DFT results

Formula  Space group  Theory  Minimum distance from I to its nearest neighbors [Å]  d_max from I to its first coordination shell [Å]
monoclinic SrIn₂I₄  C2/m  r²SCAN+rVV10  3.231  3.667